At the r²SCAN level, a (100) slab of FePtNi2 (I-4m2) (7.3 Å thick) shows a vacuum work function of 4.80 eV.

According to PBEsol, the (11-20) surface of La2PtAl (R3m) (13.6 Å film) has a vacuum work function of 3.33 eV.

At the r2SCAN+SOC level, a (001) slab of Ru5Pt4 (I4/mmm) (3.8 Å thick) (remark: doubtful: it includes the strain energy of another functional's geometry) shows a surface formation energy of 2.63 J/m2.

At the HSE06 level, a neutral vacancy on the P sublattice (next to 4 S) in LaTl2P2S7 (C2/m) (24 atoms per supercell, pure elements as reference) (remark: doubtful: it includes the strain energy of another functional's geometry) shows a formation enthalpy of 3.69 eV.

At the PBEsol+DMFT level, MoPt (P4/mmm) shows a maximum PM-phase persistent d-shell moment of 0.108 μB, a largest instantaneous d-shell moment m_inst of 1.772 μB and a quasiparticle mass renormalisation of 1.105.

According to PBEsol, the (001) surface of Ti5TaRu6 (Immm) (6.5 Å film) (remark: doubtful) has an electronic DOS in a window of about ±0.2 eV centered on the Fermi energy of 0.743 states/eV per atom.

According to r²SCAN, a neutral In antisite on the Te site (next to 1 Ga and 5 In) in In5Ga3Te8 (I4/mmm) (32-atom simulation cell) has an average outward displacement of the defect's nearest neighbors of -0.077 Å and a largest displacement magnitude among host-lattice atoms of 0.106 Å.

According to rVV10, Y2GeCl2 (P-3m1) has a C44 of 15.12 GPa and a Poisson's ratio from the Hill-averaged bulk and shear moduli of 0.258.

At the optB88-vdW level, the (110) surface of Hf3ZrPd2 (P4mm) (6.9 Å film) shows a computed bandgap of 0.00 eV.

According to r²SCAN, NbWMn4 (F-43m) has a lattice constant a of 6.814 Å.

According to r²SCAN, a neutral vacancy on the Ti sublattice (site 4 of 4) in Ti7CN6 (C2/m) (42-atom simulation cell) has an average outward displacement of the defect's nearest neighbors of 0.078 Å and a largest displacement magnitude among host-lattice atoms of 0.115 Å.

At the r2SCAN+SOC level, a (110) slab of MgTiIrAl (F-43m) (8.8 Å thick) shows a vacuum work function of 4.02 eV.

According to r²SCAN, Mo3MnRu2 (P4/mmm) has an electronic DOS in a window of about ±0.4 eV centered on the Fermi energy of 0.844 states/eV per atom, a spin polarization ratio near the Fermi energy of 0.31 % and a largest atomic spin magnetic moment of 3.431 μB.

At the PET-OMat-S (machine-learned potential) level, Mg5MnPt6 (Immm) shows a cell volume per atom of 15.7 Å^3/atom.

At the r²SCAN level, Sc4TeSe3 (Pm-3m) (remark: doubtful: the cell and its end members may not have kept one structure) shows a ΔE_mix vs. Fm-3m ScSe and Fm-3m ScTe of 54.22 meV/atom.

At the r2SCAN+D3(BJ)+SOC level, a (11-20) slab of Ga4NP2As (P3m1) (3.7 Å thick) shows a computed minimum direct band gap of 2.587 eV.

According to PBEsol, In incorporated on the Mo sublattice in MoP2 (Cmc21) (8.33% In doping) has an electronic DOS in a window of about ±0.4 eV centered on the Fermi energy of 0.250 states/eV per atom.

According to LDA, a (110) slab of InSb-IV (Cmcm) (8.7 Å thick) (remark: doubtful: the cells may differ in a second way, such as a distortion that only some of them made, so their differences needn't come from the stated change) has an electronic DOS in a window of about ±0.2 eV centered on the Fermi energy of 0.385 states/eV per atom.

According to HSE06, Ag incorporated on the Ni sublattice (next to 6 Al and 7 Ni) in Ni5Al3 (Cmmm) (1 of 20 replaced) has an electronic DOS in a window of about ±0.4 eV centered on the Fermi energy of 0.321 states/eV per atom.

At the r2SCAN+D3(BJ) level, a 2D sheet of Zr2TiS3Se3 (Cm) (1L) shows a heat of formation of -1.52 eV atom⁻¹.

According to PET-MAD-S 1.6 (machine-learned potential), Ga incorporated on the Si sublattice in CaPdAlSi2 (I-4m2) (1 of 18 replaced) has an energy of substitution of -0.07 eV.

At the PET-OMat-S (machine-learned potential) level, a neutral vacancy on the Au sublattice in BaAuIn2Ge (I4mm) (25 atoms per supercell, pure elements as reference) shows a formation enthalpy of 1.34 eV.

At the HSE06 level, a (110) slab of MgYAuCu (F-43m) (7.1 Å thick) shows a vacuum work function of 3.20 eV.

According to r²SCAN, a neutral Mn antisite on the Sc site in Sc2MnTeO8 (Cmmm) (24-atom simulation cell) has a net spin magnetic moment per cell of 10 μB and a largest atomic spin magnetic moment of 3.269 μB.

At the Hartree-Fock level, H incorporated on the O sublattice (site 1 of 3) in LaB3O6 (C2/c) (1 of 36 replaced) shows a net spin magnetic moment per cell of 1 μB and a largest atomic spin magnetic moment of 0.160 μB.

According to r²SCAN, Ga incorporated on the Si sublattice (6-fold site) in Zr2Ni12Si7 (P-3) (1 of 14 replaced) has a lattice constant a of 9.177 Å, a cell parameter along the c axis of 3.537 Å, a mean dopant-site bond length (CN = 6) of 2.354 Å and a relative variation of the volume per atom of 0.517 %.

According to HSE06, S incorporated on the F sublattice in KFeFCl2 (P4/mmm) (1 of 6 replaced) has a computed energy of the lowest unoccupied state relative to the highest occupied state of 1.714 eV, a net spin magnetic moment per cell of 1 μB and a largest atomic spin magnetic moment of 3.795 μB.

At the HISS level, the (11-20) surface of Be2HgZnTe4 (P3m1) (10.4 Å film) shows an E_vac − E_VBM of 5.72 eV.

According to r2SCAN+SOC, a (100) slab of La4RuIr (Cmmm) (4.7 Å thick) (remark: doubtful) has an electronic DOS in a window of about ±0.2 eV centered on the Fermi energy of 1.059 states/eV per atom.

At the LDA level, P incorporated on the Te sublattice in a sheet of GeTiTe3 (1 of 24 replaced) shows an electronic DOS in a window of about ±0.4 eV centered on the Fermi energy of 0.677 states/eV per atom.

At the LDA level, a (11-20) slab of KNaPH (P3m1) (14.9 Å thick) shows an electron affinity of 2.25 eV.

According to r²SCAN, a neutral Cu vacancy in Sc4Rh3Cu (P4/mmm) (32-atom cell, from the pure elements) (remark: doubtful) has a formation enthalpy of 1.20 eV.